- Mn3FeSi6 (Pcc2), spin polarisation off: r²SCAN V/N 12 Å³ per atom
- YCo3Ti2N4 (Amm2): r²SCAN ρ 6.28 g/cm³, energy relative to the most stable decomposition products 120 meV/atom, cohesive energy (E_coh) 5.77 eV per atom, DOS(EF) 0.29 per eV per atom
- LiMg2BiTe (I212121): HSE theoretical minimum direct band gap 1.85 eV
- bixbyite Ni2O3: r²SCAN+U largest atomic magnetic moment 1.19 μ_B, μ_0M_s 0.49 T, Fermi-level spin polarization magnitude 100 %, min(E_non-FM) − EFM 28 meV per magnetic atom
- NiBe (P213), (210) surface, no spin: r²SCAN work function Φ 4.9 eV
- rock salt AgBr, (211) slab: r²SCAN γ_surf 0.2 J/m^2
- Mg8VO9 (P-31m): r²SCAN largest atomic magnetic moment 2.13 μ_B, μ_0M_s 0.00 T, min(E_non-FM) − EFM -274 meV per magnetic atom
- Bi2ZnFeTe5 (Pm): r²SCAN+rVV10 net spin moment 0.0 μ_B/atom
- CoFe3In3HfO12 (P63mc): r²SCAN+U formation energy -2.0 eV per atom
- Hf2NbO6 (P21/c): r²SCAN formation energy -3.4 eV per atom
- CsMn4AsS3 (Cmcm), (010) slab: r²SCAN VBM depth below vacuum 3.0 eV
- Ni12Ga7GeAs4 (P-6m2): r²SCAN modulus of elasticity in shear 63 GPa, modulus of elasticity in tension 164 GPa
- Al2TiS4 (C2): r²SCAN+rVV10 V/N 17 Å³ per atom
- Ti10W3N15 (P63/mcm), spin polarisation off: r²SCAN V/N 10 Å³ per atom
- mackinawite (FeS) (P4/nmm), double counting: fixed, bands: r2scan, kelvin: 600: r²SCAN+DMFT at 600 K with a fixed double counting proportion of states on the magnetic ions at the poorer edge of the DMFT band gap, defined as 0 if the gap is absent or set by a broad band 0.00 %
- TeSeO (P21/c): r²SCAN+rVV10 V/N 22 Å³ per atom